We ran PBEsol on LaPt2TiZn (I-4m2) ((100) plane strained biaxially by +1.5%) and found that its density of states within about 0.2 eV of the Fermi level is 1.021 states/eV per atom, its energy relative to the unstrained cell is 1.491 meV/atom and its mean in-plane stress, positive in tension is 0.992 GPa.
When InTi2W (P4/mmm) is calculated with r2SCAN+rVV10, the density of states within about 0.2 eV of the Fermi level is 0.584 states/eV per atom and the mean Fermi velocity is 3.652 10⁵ m/s.
When CuMn2MoO6 (R3) is calculated with PBEsol, the density of states within about 0.2 eV of the Fermi level is 0.425 states/eV per atom, the spin polarisation near the Fermi level is -65.16 % and the largest spin moment on one atom is 3.658 μB.
We ran HSE06 on PdAl2 (P-62m) and found that its density of states within about 0.2 eV of the Fermi level is 0.264 states/eV per atom.